Simulation summary

Compound; Symmetry; Case; Theory; Result
2H-MoTe2; P63/mmc; Ti on Mo's site; DD-RSH-CAM; "Ti–Te nearest-neighbour bond length for charge 0 2.71 angstrom; Δr(Ti) from the lattice site, q = 0 0.04 angstrom; Ti–Te nearest-neighbour bond length for charge -1 2.72 angstrom; Δr(Ti) from the lattice site, q = -1 0.04 angstrom"
trigonal Te; P3121; Ti at an interstitial site (Ti_i); DD-RSH-CAM; "Ti–Te nearest-neighbour bond length for charge +2 2.85 angstrom; Ti–Te nearest-neighbour bond length for charge +1 2.68 angstrom"